DFT results

Q: What does DFT-r2SCAN give for Ag6ClF5 (C2/m) (remark: elastically unstable)?
A: The elastic tensor component C44 is 5.1 GPa, the elastic tensor component C55 is 12.8 GPa, the elastic tensor component C66 is 5.9 GPa, the elastic tensor component C15 is -13.3 GPa, the elastic tensor component C25 is 1.4 GPa and the elastic tensor component C35 is -2.1 GPa.

Task: estimate the DFT-r2SCAN result for Pb2YSbO6 (C2/m).
Answer: elastic tensor component C46 -26.4 GPa

Task: estimate the DFT-r2SCAN result for ScIrGe (Pnma).
Answer: elastic tensor component C44 87.0 GPa, elastic tensor component C55 86.4 GPa and elastic tensor component C66 84.2 GPa

Q: What does DFT-r2SCAN give for Sc4Cu2AuGa (R-3m)?
A: The elastic tensor component C11 is 168 GPa, the elastic tensor component C12 is 70.1 GPa, the elastic tensor component C13 is 58.7 GPa, the elastic tensor component C33 is 180 GPa, the elastic tensor component C44 is 40.1 GPa and the elastic tensor component C14 is -19.1 GPa.

Task: estimate the r2SCAN+rVV10 result for Zn4Te3Se (P-43m).
Answer: elastic tensor component C11 77.4 GPa, elastic tensor component C12 44.3 GPa and elastic tensor component C44 35.3 GPa

Q: What does DFT-r2SCAN give for MgHf2Zn6 (P6/mmm)?
A: The elastic tensor component C11 is 200 GPa, the elastic tensor component C12 is 55.3 GPa, the elastic tensor component C13 is 63.7 GPa, the elastic tensor component C33 is 154 GPa and the elastic tensor component C44 is 67.9 GPa.

Task: estimate the r2SCAN+rVV10 result for Ba2BiInTe5 (Cmc21).
Answer: elastic tensor component C44 14.2 GPa, elastic tensor component C55 30.0 GPa and elastic tensor component C66 17.9 GPa

Q: What does DFT-r2SCAN give for Ti2WRh (P4/mmm)?
A: The elastic tensor component C11 is 297 GPa, the elastic tensor component C12 is 190 GPa, the elastic tensor component C13 is 139 GPa, the elastic tensor component C33 is 330 GPa, the elastic tensor component C44 is 85.4 GPa and the elastic tensor component C66 is 84.7 GPa.